surface reaction BCl(ads) → B(ads) + Cl(ads) on Ni(111) by harmonic transition-state theory on optB88-vdW//rev-vdW-DF2 (remark: the same calculation in rev-vdW-DF2 missed its lab check on barriers) → log10 kf(200 °C) in s⁻¹ -1.0, log10 kf(300 °C) in s⁻¹ 1.3, log10 kf(400 °C) in s⁻¹ 3.0, log10 of the backward rate constant in site⁻¹ s⁻¹ at 300 °C and unit coverages 6.4
detachment of CF₃C(O)CC(CF₃)O from the Ir adatom of Ir(CF₃C(O)CC(CF₃)O)* on Ir(211), with CF₃C(O)CC(CF₃)O remaining on the surface by harmonic transition-state theory on r2SCAN+rVV10//rev-vdW-DF2 (remark: the same calculation in rev-vdW-DF2 missed its lab check on barriers; the barrier may be too low, as DFT didn't follow the whole path) → log10 kf(200 °C) in s⁻¹ 3.0, log10 kf(300 °C) in s⁻¹ 4.8, log10 kf(400 °C) in s⁻¹ 6.0, log10 of the backward rate constant in site⁻¹ s⁻¹ at 300 °C and unit coverages 4.5
surface reaction SiH₃SiH₂SiH₂_ads → SiH₃SiH₂_ads + SiH₂_ads at the Ni/Si-terminated (111) surface of NiSi by harmonic transition-state theory on r2SCAN+rVV10//rev-vdW-DF2 (remark: the same calculation in rev-vdW-DF2 missed its lab check on barriers; the surface itself rearranges) → log10 kf(200 °C) in s⁻¹ 8.8, log10 kf(300 °C) in s⁻¹ 9.4, log10 kf(400 °C) in s⁻¹ 9.8, log10 of the backward rate constant in site⁻¹ s⁻¹ at 300 °C and unit coverages 3.0
Ti(NH₂)I* + H* → Ti(NH₂)* + HI* step on the (100) surface of TiN with mixed N/Ti termination by harmonic transition-state theory on RPBE//rev-vdW-DF2 (remark: no saddle, and the path may rise further) → log₁₀(k1/s⁻¹), forward step, per site with θ = 1 for each adsorbed reactant, T = 200 °C -14.0, log₁₀(k1/s⁻¹), forward step, per site with θ = 1 for each adsorbed reactant, T = 300 °C -9.1, log₁₀(k1/s⁻¹), forward step, per site with θ = 1 for each adsorbed reactant, T = 400 °C -5.6, log10 of the backward rate constant in site⁻¹ s⁻¹ at 300 °C and unit coverages 13.1
elementary step MoNCl* → MoCl* + N* over Mo/N-terminated β-Mo₂N(001) by harmonic transition-state theory on r2SCAN+rVV10//rev-vdW-DF2 (remark: the same calculation in rev-vdW-DF2 missed its lab check on barriers; the surface itself rearranges) → log10 kf(200 °C) in s⁻¹ 2.7, log10 kf(300 °C) in s⁻¹ 4.5, log10 kf(400 °C) in s⁻¹ 5.7, log10 of the backward rate constant in site⁻¹ s⁻¹ at 300 °C and unit coverages 8.6
the reaction AlH3(N(CH3)3)* → AlH2(N(CH3)3)* + H* on Ru(0001) by harmonic transition-state theory on rev-vdW-DF2 (remark: this method missed its lab check on barriers; it probably has a faster way to split) → log10 kf(200 °C) in s⁻¹ 13.0, log10 kf(300 °C) in s⁻¹ 13.1, log10 kf(400 °C) in s⁻¹ 13.1, log10 of the backward rate constant in site⁻¹ s⁻¹ at 300 °C and unit coverages 12.7, log10 of the reaction probability per gas-surface collision at 300 °C 0.0
HI(ads) + O(ads) → OH(ads) + I(ads) on Al-terminated Al₃Ti(110) by harmonic transition-state theory on RPBE//rev-vdW-DF2 → log₁₀(k1/s⁻¹), forward step, per site with θ = 1 for each adsorbed reactant, T = 200 °C 12.6, log₁₀(k1/s⁻¹), forward step, per site with θ = 1 for each adsorbed reactant, T = 300 °C 12.6, log₁₀(k1/s⁻¹), forward step, per site with θ = 1 for each adsorbed reactant, T = 400 °C 12.6, log10 of the backward rate constant in site⁻¹ s⁻¹ at 300 °C and unit coverages 6.7
loss of one H atom from adsorbed C₂H₄ to the Rh(211) surface, leaving CH₂CH* and H* by harmonic transition-state theory on RPBE//rev-vdW-DF2 → log10 kf(200 °C) in s⁻¹ 8.8, log10 kf(300 °C) in s⁻¹ 9.5, log10 kf(400 °C) in s⁻¹ 10.0, log10 of the backward rate constant in site⁻¹ s⁻¹ at 300 °C and unit coverages 9.0, log10 of the reaction probability per gas-surface collision at 300 °C 0.0
the reaction SiH4* → SiH3* + H* on Co/Si-terminated CoSi(100) precovered with 20.5 Co per nm², 1.17 nm² cell by harmonic transition-state theory on rev-vdW-DF2 (remark: this method missed its lab check on clean surfaces' barriers; it may split as it lands; the barrier may be too low, as DFT didn't follow the whole path) → log10 kf(200 °C) in s⁻¹ 12.6, log10 kf(300 °C) in s⁻¹ 12.6, log10 kf(400 °C) in s⁻¹ 12.6
CHCHCHCCH* → CHCHCH* + CHC* on Si-terminated IrSi(011) (lattice parameters b < a < c) by harmonic transition-state theory on r2SCAN+rVV10//rev-vdW-DF2 (remark: the same calculation in rev-vdW-DF2 missed its lab check on barriers) → log10 kf(200 °C) in s⁻¹ -0.3, log10 kf(300 °C) in s⁻¹ 2.1, log10 kf(400 °C) in s⁻¹ 3.9, log10 of the backward rate constant in site⁻¹ s⁻¹ at 300 °C and unit coverages 2.5
ligand-dissociation step Mo(cyclo[C(CH₂)CHCHCHCHCH])* ⟶ Mo* + cyclo[C(CH₂)CHCHCHCHCH]* at the Mo(110) surface by harmonic transition-state theory on optB88-vdW//rev-vdW-DF2 (remark: the same calculation in rev-vdW-DF2 missed its lab check on barriers) → log10 kf(200 °C) in s⁻¹ 6.3, log10 kf(300 °C) in s⁻¹ 7.4, log10 kf(400 °C) in s⁻¹ 8.2, log10 of the backward rate constant in site⁻¹ s⁻¹ at 300 °C and unit coverages 6.2
surface reaction Al(CH₃)₂Cl(a) → Al(CH₃)Cl(a) + CH₃(a) on Al-terminated θ-CuAl₂(001) prefunctionalized with 2.2 acac groups/nm², 1.83 nm² cell, acac: acetylacetonate by harmonic transition-state theory on optB88-vdW//rev-vdW-DF2 (remark: the same calculation in rev-vdW-DF2 missed its lab check on clean surfaces' barriers; the surface itself rearranges; the layer has a lower arrangement that the search missed; may be too fast, as any rise to the separated fragments isn't counted) → log10 kf(200 °C) in s⁻¹ 2.3, log10 kf(300 °C) in s⁻¹ 4.0, log10 kf(400 °C) in s⁻¹ 5.2
decomposition of adsorbed Si(CH₃)(CHCH₂) to adsorbed SiCHCH₂ and adsorbed CH₃ on the Cu(111) surface by harmonic transition-state theory on r2SCAN+rVV10//rev-vdW-DF2 (remark: the same calculation in rev-vdW-DF2 missed its lab check on barriers) → log10 kf(200 °C) in s⁻¹ -0.7, log10 kf(300 °C) in s⁻¹ 1.7, log10 kf(400 °C) in s⁻¹ 3.4, log10 of the backward rate constant in site⁻¹ s⁻¹ at 300 °C and unit coverages 8.1
reaction O2* → 2 O* on Al-terminated RuAl(100) precovered with 16.7 O per nm², cell cross-section 1.07 nm^2 by harmonic transition-state theory on rev-vdW-DF2 (remark: this method missed its lab check on clean surfaces' barriers; the surface itself rearranges; the layer rearranges into a lower form than its reference; it may split as it lands; the layer has a lower arrangement that the search missed; the barrier may be too high, as the path starts above the reactants' lowest state; counts from the reactant's rearranged layer; the top may be too high, as its layer is in a higher form than the reactant's; no saddle was found on the path) → log10 kf(200 °C) in s⁻¹ 10.5, log10 kf(300 °C) in s⁻¹ 11.0, log10 kf(400 °C) in s⁻¹ 11.4
the reaction CH3CH2OH* + Br* → CH3CH2O* + HBr* on W(110) by harmonic transition-state theory on optB88-vdW//rev-vdW-DF2 (remark: the same calculation in rev-vdW-DF2 missed its lab check on barriers) → log₁₀(k1/s⁻¹), forward step, per site with θ = 1 for each adsorbed reactant, T = 200 °C 1.3, log₁₀(k1/s⁻¹), forward step, per site with θ = 1 for each adsorbed reactant, T = 300 °C 3.4, log₁₀(k1/s⁻¹), forward step, per site with θ = 1 for each adsorbed reactant, T = 400 °C 4.9, log10 of the backward rate constant in site⁻¹ s⁻¹ at 300 °C and unit coverages 10.3
the reaction CpH* → (Cp)* + H* on Sc/Si-terminated ScSi(010) (axes c < a < b) by harmonic transition-state theory on optB88-vdW//rev-vdW-DF2 (remark: the same calculation in rev-vdW-DF2 missed its lab check on barriers) → log10 kf(200 °C) in s⁻¹ 10.8, log10 kf(300 °C) in s⁻¹ 11.2, log10 kf(400 °C) in s⁻¹ 11.5, log10 of the backward rate constant in site⁻¹ s⁻¹ at 300 °C and unit coverages 1.6, log10 of the reaction probability per gas-surface collision at 300 °C 0.0
reaction Rh(Me-amd)(CO)* → Rh(Me-amd)* + CO* on Si-terminated MnP-type RhSi(011) (axes b < a < c), Me-amd: N,N'-dimethylacetamidinate by harmonic transition-state theory on optB88-vdW//rev-vdW-DF2 (remark: the same calculation in rev-vdW-DF2 missed its lab check on barriers) → log10 kf(200 °C) in s⁻¹ 0.1, log10 kf(300 °C) in s⁻¹ 2.3, log10 kf(400 °C) in s⁻¹ 3.8, log10 of the backward rate constant in site⁻¹ s⁻¹ at 300 °C and unit coverages 7.4
the reaction CoCp(CO)* → Co(CO)* + (Cp)* on Si-terminated CoSi2(111) by harmonic transition-state theory on rev-vdW-DF2 (remark: this method missed its lab check on barriers) → log10 kf(200 °C) in s⁻¹ 8.5, log10 kf(300 °C) in s⁻¹ 9.4, log10 kf(400 °C) in s⁻¹ 10.0, log10 of the backward rate constant in site⁻¹ s⁻¹ at 300 °C and unit coverages 6.2
the reaction CH2C* → CH2* + C* on Si-terminated tetragonal WSi2(112) by harmonic transition-state theory on rev-vdW-DF2 (remark: this method missed its lab check on barriers; the surface itself rearranges; the saddle has no imaginary mode on a rigid slab; the saddle is mainly another motion than the bond's breaking) → log10 kf(200 °C) in s⁻¹ 0.8, log10 kf(300 °C) in s⁻¹ 2.9, log10 kf(400 °C) in s⁻¹ 4.5, log10 of the backward rate constant in site⁻¹ s⁻¹ at 300 °C and unit coverages 8.0
elementary step *SiHI → *SiI + *H on the Si/Ti-terminated (131) facet of TiSi₂ (C54 structure, a < b < c) by harmonic transition-state theory on r2SCAN+rVV10//rev-vdW-DF2 (remark: the same calculation in rev-vdW-DF2 missed its lab check on barriers) → log10 kf(200 °C) in s⁻¹ 6.1, log10 kf(300 °C) in s⁻¹ 7.4, log10 kf(400 °C) in s⁻¹ 8.3
dissociation of SiH₂F* into SiHF* and H* on Si-terminated hexagonal MoSi₂(10-11) by harmonic transition-state theory on r2SCAN+rVV10//rev-vdW-DF2 (remark: the same calculation in rev-vdW-DF2 missed its lab check on barriers; the surface itself rearranges; a pose with a barely broken bond is lower) → log10 kf(200 °C) in s⁻¹ 12.8, log10 kf(300 °C) in s⁻¹ 12.8, log10 kf(400 °C) in s⁻¹ 12.9
the reaction Ti(N(CH3)2)2Cl2* → Ti(N(CH3)2)Cl2* + N(CH3)2* on Al-terminated γ-TiAl(110) by harmonic transition-state theory on rev-vdW-DF2 (remark: this method missed its lab check on barriers) → log10 kf(200 °C) in s⁻¹ 7.0, log10 kf(300 °C) in s⁻¹ 8.2, log10 kf(400 °C) in s⁻¹ 9.0, log10 of the backward rate constant in site⁻¹ s⁻¹ at 300 °C and unit coverages 6.5, log10 of the reaction probability per gas-surface collision at 300 °C 0.0
the reaction Si3H8* → SiH3SiHSiH3* + H* on Si-terminated TiSi(210) (axes b < c < a) by harmonic transition-state theory on r2SCAN+rVV10//rev-vdW-DF2 (remark: the same calculation in rev-vdW-DF2 missed its lab check on barriers; an adsorbate has partly split; it probably has a faster way to split) → log10 kf(200 °C) in s⁻¹ 7.9, log10 kf(300 °C) in s⁻¹ 8.9, log10 kf(400 °C) in s⁻¹ 9.5
CH₃NH₂* → CH₃NH* + H* on the N-terminated ε-TaN(10-11) surface by harmonic transition-state theory on RPBE//rev-vdW-DF2 → log10 kf(200 °C) in s⁻¹ 5.2, log10 kf(300 °C) in s⁻¹ 6.5, log10 kf(400 °C) in s⁻¹ 7.4, log10 of the backward rate constant in site⁻¹ s⁻¹ at 300 °C and unit coverages -1.9, log10 of the reaction probability per gas-surface collision at 300 °C -0.2
decomposition Si₃H₈* → SiH₃SiHSiH₃* + H* over Si-terminated PtSi(011), indexed with b < a < c by harmonic transition-state theory on RPBE//rev-vdW-DF2 (remark: the reactant is unbound in this method, so this means little) → log10 kf(200 °C) in s⁻¹ 10.9, log10 kf(300 °C) in s⁻¹ 11.1, log10 kf(400 °C) in s⁻¹ 11.3
the reaction AlH3(N(CH3)3)* → AlH3* + N(CH3)3* on Al-terminated Al3Ta(110) by harmonic transition-state theory on RPBE//rev-vdW-DF2 → log10 kf(200 °C) in s⁻¹ 8.5, log10 kf(300 °C) in s⁻¹ 9.3, log10 kf(400 °C) in s⁻¹ 9.9, log10 of the backward rate constant in site⁻¹ s⁻¹ at 300 °C and unit coverages 7.2, log10 of the reaction probability per gas-surface collision at 300 °C -2.2
elementary step CHCHCC* → CCHCC* + H* at the Al/Co-terminated (110) surface of CoAl by harmonic transition-state theory on optB88-vdW//rev-vdW-DF2 (remark: the same calculation in rev-vdW-DF2 missed its lab check on barriers) → log10 kf(200 °C) in s⁻¹ 8.2, log10 kf(300 °C) in s⁻¹ 9.1, log10 kf(400 °C) in s⁻¹ 9.8, log10 of the backward rate constant in site⁻¹ s⁻¹ at 300 °C and unit coverages 6.8
surface reaction AlH₂(CH₃)_ads → AlH₂_ads + CH₃_ads at the Al/Sc-terminated (111) surface of Al₃Sc by harmonic transition-state theory on rev-vdW-DF2 (remark: this method missed its lab check on barriers) → log10 kf(200 °C) in s⁻¹ 3.2, log10 kf(300 °C) in s⁻¹ 4.7, log10 kf(400 °C) in s⁻¹ 5.8, log10 of the backward rate constant in site⁻¹ s⁻¹ at 300 °C and unit coverages 7.3, log10 of the reaction probability per gas-surface collision at 300 °C 0.0
the reaction HCHO* → CH2* + O* on Si-terminated Mo3Si(110) by harmonic transition-state theory on rev-vdW-DF2 (remark: this method missed its lab check on barriers) → log10 kf(200 °C) in s⁻¹ 6.7, log10 kf(300 °C) in s⁻¹ 7.8, log10 kf(400 °C) in s⁻¹ 8.6, log10 of the backward rate constant in site⁻¹ s⁻¹ at 300 °C and unit coverages 0.4, log10 of the reaction probability per gas-surface collision at 300 °C 0.0
Cp–SiI₂ bond scission in adsorbed cyclo[CH(SiI₂)CHCHCHCH] on Ni-terminated δ-Ni₂Si(100) (both fragments adsorbed, axes b < a < c) by harmonic transition-state theory on r2SCAN+rVV10//rev-vdW-DF2 (remark: the same calculation in rev-vdW-DF2 missed its lab check on barriers) → log10 kf(200 °C) in s⁻¹ -3.5, log10 kf(300 °C) in s⁻¹ -0.4, log10 kf(400 °C) in s⁻¹ 1.8
reaction NH₃* + F* → NH₂* + HF* on Ru/Si-terminated CsCl-type RuSi(110) by harmonic transition-state theory on optB88-vdW//rev-vdW-DF2 (remark: the same calculation in rev-vdW-DF2 missed its lab check on barriers) → log₁₀(k1/s⁻¹), forward step, per site with θ = 1 for each adsorbed reactant, T = 200 °C -2.6, log₁₀(k1/s⁻¹), forward step, per site with θ = 1 for each adsorbed reactant, T = 300 °C 0.1, log₁₀(k1/s⁻¹), forward step, per site with θ = 1 for each adsorbed reactant, T = 400 °C 1.9, log10 of the backward rate constant in site⁻¹ s⁻¹ at 300 °C and unit coverages 11.0
the reaction Al(CH3)3* + NiCl2* → Al(CH3)3Cl* + NiCl* on Al/Ni-terminated NiAl(110) by harmonic transition-state theory on r2SCAN+rVV10//rev-vdW-DF2 (remark: the same calculation in rev-vdW-DF2 missed its lab check on barriers; close to its periodic image, so may depend on the cell's size; a lower path, on which other bonds change too, may exist; only an estimate, as no saddle converged; further bonds break past the saddle) → log₁₀(k1/s⁻¹), forward step, per site with θ = 1 for each adsorbed reactant, T = 200 °C 3.6, log₁₀(k1/s⁻¹), forward step, per site with θ = 1 for each adsorbed reactant, T = 300 °C 5.0, log₁₀(k1/s⁻¹), forward step, per site with θ = 1 for each adsorbed reactant, T = 400 °C 6.0, log10 of the backward rate constant in site⁻¹ s⁻¹ at 300 °C and unit coverages 9.5